Calculated properties

PBE0-D3(BJ)/SMD//B3LYP-D4 run on the aqueous reaction C2H12O4Si4 (SMILES C[Si]1(C)O[SiH2]O[SiH2]O[SiH2]O1) + H2O → Si(OH)(CH3)2(OSiH2OSiH2OSiH2OH), undissociated molecules at 1 mol/L in pure water, no explicit solvent (remark: checked against only a few measurements) finished: ΔG at 25 °C = 25.8 kJ/mol
r2SCAN-D4/SMD//B3LYP-D4 run on reaction between HF and Al(OH)2(NHAlF2(H2O))(H2O) in water yielding Al(OH)2(NH2)(H2O) and AlF3(H2O), 1 M undissociated species in pure water, implicit solvent only (remark: checked against only a few measurements; the continuum hydrates HF too weakly) finished: ΔG at 25 °C = -81.9 kJ/mol
LC-ωPBE-D3(BJ)/SMD//B3LYP-D4 run on aqueous reaction HOOCCOOH + Ti(OH)3(OTi(OH)3) → Ti(OH)3(OC(O)(C(O)(OH))) + Ti(OH)4, 1 M undissociated species in pure water, implicit solvent only (remark: checked against only a few measurements) finished: ΔG at 25 °C = 7.5 kJ/mol
r2SCAN-D4/SMD//B3LYP-D4 run on process HF + Si(OH)3(OGeF3) → Si(OH)4 + GeF4 in the aqueous phase, 1 M undissociated species in pure water, implicit solvent only (remark: checked against only a few measurements; the continuum hydrates HF too weakly) finished: ΔG at 25 °C = -9.0 kJ/mol
ωB97M-V/C-PCM//B3LYP-D4 run on process S(O)2(OH)(OOH) + SiH(SiH3)2(OSiH3) → H2SO4 + SiH(SiH3)(OSiH3)2 in the aqueous phase, 1 M undissociated species in pure water, implicit solvent only (remark: checked against only a few measurements) finished: ΔG at 25 °C = -551.5 kJ/mol
DLPNO-CCSD(T)/CBS//B3LYP-D4 plus ωB97M-V/SMD solvation run on aqueous reaction SiF3(N(CH3)(SiH3)) + H3PO4 → SiH3(NHCH3) + SiF3(OP(O)(OH)2), 1 M undissociated species in pure water, implicit solvent only (remark: checked against only a few measurements) finished: ΔG at 25 °C = -12.1 kJ/mol
PBE0-D3(BJ)/SMD//B3LYP-D4 run on process H2O2 + SiF(OH)2(GeH3) → H2O + SiF(OH)2(OGeH3) in the aqueous phase, 1 M undissociated species in pure water, implicit solvent only (remark: checked against only a few measurements) finished: ΔG at 25 °C = -451.1 kJ/mol
ωB97M-V/C-PCM//B3LYP-D4 run on process HCl + GeF3(NH2) → NH3 + GeF3Cl in the aqueous phase, 1 M undissociated species in pure water, implicit solvent only (remark: checked against only a few measurements) finished: ΔG at 25 °C = -15.1 kJ/mol
r2SCAN-D4/SMD//B3LYP-D4 run on H3PO4 + Al(OH)2(PH2)(H2O) = P(O)(OH)2(OAl(OH)2(H2O)) + PH3 (aqueous, forward reaction), 1 M undissociated species in pure water, implicit solvent only (remark: checked against only a few measurements) finished: ΔG at 25 °C = -131.7 kJ/mol
DLPNO-CCSD(T)/CBS//B3LYP-D4 plus ωB97M-V/SMD solvation run on the aqueous reaction HF + Si(OH)3(Si(GeH3)(SiH3)2) → SiF(OH)3 + SiH(GeH3)(SiH3)2, undissociated molecules at 1 mol/L in pure water, no explicit solvent (remark: checked against only a few measurements; the continuum hydrates HF too weakly) finished: ΔG at 25 °C = -148.2 kJ/mol
ωB97M-V/C-PCM//B3LYP-D4 run on process HF + Si(OH)(GeH3)2(SiH3) → SiF(OH)(GeH3)(SiH3) + GeH4 in the aqueous phase, 1 M undissociated species in pure water, implicit solvent only (remark: checked against only a few measurements) finished: ΔG at 25 °C = -119.4 kJ/mol
ωB97M-V/SMD//B3LYP-D4 run on process HOCl + Ge(SiH3)4 → HCl + Ge(SiH3)3(OSiH3) in the aqueous phase, 1 M undissociated species in pure water, implicit solvent only (remark: checked against only a few measurements) finished: ΔG at 25 °C = -314.6 kJ/mol, ΔE_elec of reaction = -317.6 kJ/mol
LC-ωPBE-D3(BJ)/SMD//B3LYP-D4 run on the aqueous reaction NH2OH + Ge(GeH3)4 → Ge(GeH3)3(ONH2) + GeH4, undissociated molecules at 1 mol/L in pure water, no explicit solvent (remark: checked against only a few measurements) finished: ΔG at 25 °C = 34.6 kJ/mol
PBE0-D3(BJ)/SMD//B3LYP-D4 run on process H2O + TiF3(NH2) → NH3 + TiF3(OH) in the aqueous phase, 1 M undissociated species in pure water, implicit solvent only (remark: checked against only a few measurements) finished: ΔG at 25 °C = -50.9 kJ/mol
r2SCAN-D4/SMD//B3LYP-D4 run on process H2O2 + Ge(OH)3(NHGeH3) → Ge(OH)3(OOH) + GeH3(NH2) in the aqueous phase, 1 M undissociated species in pure water, implicit solvent only (remark: checked against only a few measurements) finished: ΔG at 25 °C = -0.6 kJ/mol
ωB97M-V/C-PCM//B3LYP-D4 run on aqueous reaction NH2OH + H16Si10 (SMILES [SiH2]1[SiH]2[SiH2][SiH]3[SiH2][SiH]1[SiH2][SiH]([SiH2]2)[SiH2]3) → H17NOSi10 (SMILES NO[SiH]1[SiH]2[SiH2][SiH]3[SiH2][SiH]([SiH2]2)[SiH2][SiH]1[SiH2]3) + H2, 1 M undissociated species in pure water, implicit solvent only (remark: checked against only a few measurements) finished: ΔG at 25 °C = -43.2 kJ/mol
ωB97M-V/SMD//B3LYP-D4 run on the aqueous reaction HF + Sn(OH)3(OSnF2(OH)) → SnF3(OH) + Sn(OH)4, undissociated molecules at 1 mol/L in pure water, no explicit solvent (remark: checked against only a few measurements; the continuum hydrates HF too weakly) finished: ΔG at 25 °C = -24.2 kJ/mol, ΔE_elec of reaction = 0.2 kJ/mol